At the rev-vdW-DF2 level, an atomic F adlayer on Si-terminated hexagonal MoSi$_{2}$(10$\bar{1}$1) (1.07 nm² cell) (remark: not checked against measurements; the surface itself rearranges; at best metastable in rev-vdW-DF2; may be far too high, as forms that rebuild the surface were set aside) shows a mean formation energy per adsorbate (15.0 per nm², against F2(g)) of -3.92 eV, a mean formation energy per adsorbate (16.9 per nm², against F2(g)) of -3.86 eV and a mean formation energy per adsorbate (19.7 per nm², against F2(g)) of -3.78 eV.
At the transition-state theory on r2SCAN+rVV10 level, the reaction Zr-O + H2O → Zr-OH + H-O of one molecule with one Zr-O bond in amorphous ZrSiO$_{4}$ network (at one 2.02 Å bond picked for a low product, with the attacked Zr bonded to 6 O, and the leaving O to 3 Zr at angles of 92° and 159° to the bond) (remark: not checked against measurements; a learned potential made the glass; other bonds change too; may be several orders of magnitude too high; the search is unsure in glasses with a metal; includes the molecule's move from another atom, where it may react more easily; rough, as the saddle's unstable mode wasn't resolved; the attacked bond doesn't fully break; a higher saddle may lie on the way; no tunnelling or back reaction) shows a log10 of the rate constant in s⁻¹ (once the molecule is beside the bond, 25 °C) of -18.4.
According to DD-r2SCAN, a tantalum substitutional (TaSi) in diamond cubic Si (net spin 0 μB at charge +1 and 1 μB at charge 0) has a mass-weighted displacement ΔQ between the charge states (+1/0) of 11.57 amu^½ Å and a largest displacement of an atom between the charge states (+1/0) of 0.78 Å.
At the CCSD(T)//ωB97X-D3(BJ) level, the removal of one bromine atom from an isolated TeBr$_{3}$ molecule to leave TeBr$_{2}$ (remark: not checked against measurements) shows a bond dissociation energy at 0 K of 0.98 eV.
According to ωB97M-V/SMD//B3LYP-D4 with no outer waters, [Ge(C$_{2}$H$_{4}$NO$_{2}$)(OH)$_{5}$]2− in water (octahedral, singlet, ligand bound by 1 amine N; ligand, in any protonation state: glycinate) has an intrinsic atomic orbital charge on Ge of 1.64 e, an intrinsic atomic orbital charge on the glycinate ligand of -0.70 e, a mean intrinsic atomic orbital charge per hydroxide ligand of -0.59 e and an intrinsic atomic orbital charge on the most positive H of 0.377 e.
At the ωB97M-V/SMD//B3LYP-D4 level, the transition state in the aqueous cleavage of the Si-C bond of Si(OH)3-CH2CH2SiH3 (a cluster model of SiC or SiCO) by water (3 further explicit waters, in pure water, direct path with no adduct; at this point: Si-O forms, Si-C breaks and 4 H transfers) shows a Si-C Wiberg bond order (bond to the leaving group) of 0.38, an intrinsic atomic orbital charge on the central Si of 1.82 e, an intrinsic atomic orbital charge on the leaving C of -0.72 e and a Si-O Wiberg bond order (forming bond) of 0.57.
According to PBEsol, Cu_Al substitution at the Σ3 (112)[1$\bar{1}$0] STGB in CsCl-type RuAl (1.15 solute atoms per nm²) (remark: not checked against measurements; a lower, rearranged form isn't counted) has a segregation energy from the same sort of site in bulk RuAl (negative if bound) (most stable site) of -0.33 eV.
According to ωB97X-D3(BJ), gaseous BCl3(PH3)⁺ (doublet, in loosely held pieces, cation of: trichloro(phosphine)boron) (remark: DFT may falsely share the charge between the ion's pieces) has a Hirshfeld charge on the B atom of 0.19 e, a least positive Hirshfeld charge on one Cl atom of 0.03 e, a most positive Hirshfeld charge on one Cl atom of 0.08 e, a Hirshfeld spin population on the B atom of 0.01, a lowest Hirshfeld spin population on one Cl atom of 0.01 and a highest Hirshfeld spin population on one Cl atom of 0.20.
According to r2SCAN, an Y-atom interstitial in amorphous SiCN:H film material with hydrogen concentration of 39 at.% (charge +3, mean over cells' lowest sites) (remark: the glass is a bond-switching model) has a Bader charge of Y of 2.11 e and a net spin moment of 0 μB.
According to transition-state theory on r2SCAN+rVV10, the reaction Mo(CO)6 → Mo(CO)5* + CO* at a full inhibitor layer of butanethiol (bound by BuSH → C4H9S* + ½ H2; 5.9 per nm²), less one molecule per cell, on clean Mo(110) (1.54 nm² cell, gas at 10 Pa) (remark: not checked against measurements; a higher saddle may lie on the way; from a constrained structure, not a true saddle; the inhibitors move aside, over an unknown barrier; with estimated vibrations) has a log10 of the reverse rate constant in s⁻¹ (250 °C) of 11.4 and a log10 of the forward rate per site in s⁻¹, ignoring the reverse reaction (250 °C) of 4.2.
According to r2SCAN, an O atom (bonded to 1 In and 3 Zn; 2.86 Å from the defect) at interstitial H (charge -1; as a hydroxyl; nearest metals Ga at 2.3 Å, Ga at 2.3 Å, Zn at 2.4 Å, Zn at 2.5 Å and In at 3.2 Å) in amorphous phase of InGaZnO$_{4}$ (270 K/ps quench) (remark: such values missed their lab check; a learned potential made the glass; metals trap two of the electrons, and in HSE06 such forms are almost never as stable as charge +1; includes a lasting rearrangement of the glass) has a quadrupole coupling C_Q of ¹⁷O of 2.72 MHz and a field-gradient asymmetry η of 0.38.
At the r2SCAN level, an In atom (bonded to 5 O; 3.92 Å from the defect) at an O vacancy holding two H (charge 0; as two H on metals; the missing O was bonded to 2 In and 2 Ga; nearest metals Ga at 2.1 Å, In at 2.1 Å, Ga at 2.2 Å, In at 2.5 Å and Ga at 3.3 Å) in amorphous In-Ga oxide (In:Ga = 3:1) (remark: such values missed their lab check, which had only other elements; a learned potential made the glass) shows a quadrupole coupling C_Q of ¹¹⁵In of -298 MHz and a field-gradient asymmetry η of 0.58.
According to PW6B95-D3(BJ)//ωB97X-D3(BJ), the gas-phase addition MoOCl4 + H2O → Mo(OH)2Cl4 (remark: not checked against measurements) has a reaction enthalpy at 298 K of 52.9 kJ/mol.
At the r2SCAN + transition-state theory with a kT/h prefactor level, a silicon dangling bond back-bonded to three carbon atoms near the interface of SiO$_{2}$ on the polar basal faces of 4H-SiC (model #3) (0.6 Å into the 4H-SiC from interface 1, the Si face, (0001), of 4H-SiC against SiO2, total charge 0, reaction: Si• + H2 → Si-H + H) (remark: one path at one site in one model; the released atom ends up bonded, not free; the same calculation in HSE06 missed its lab check) shows a log10 of the zero-point-corrected reverse rate per second (at 125 °C) of -12.3 and a log10 of the zero-point-corrected reverse rate per second (at 400 °C) of -1.8.
At the HSE06-D3(BJ)//r2SCAN+rVV10 level, the reaction O-H* + GeH4 → O-GeH3* + H2 on amorphous SiO$_{2}$ with 4.1 OH per 100 Å² of surface (1.45 nm² cell) (remark: r2SCAN+rVV10 missed its lab check on barriers; one patch of a glass that a learned potential made; the adsorbed and transition states count from slightly different forms of the surface; the slab has a lower form) shows an activation barrier (from the adsorbed state) of 1.82 eV.
According to r2SCAN + T-matrix and Boltzmann transport, lithium on the carbon site (LiC) in 4H-SiC (4H polytype, quasi-cubic (k) C site, charge -1, Li relaxed off the site, like an interstitial beside a vacancy, no free-carrier scattering, 1e20 defects/cm³, averaged over directions) (remark: this method missed its lab check on dopants that give free carriers; the defect's scattering is probably a little low) has a lattice thermal conductivity at 300 K (free paths limited by boundaries to 20 nm) of 21.1 W/(m K), a lattice thermal conductivity at 300 K (free paths limited by boundaries to 100 nm) of 42.4 W/(m K) and a lattice thermal conductivity at 300 K (free paths limited by boundaries to 1000 nm) of 87.6 W/(m K).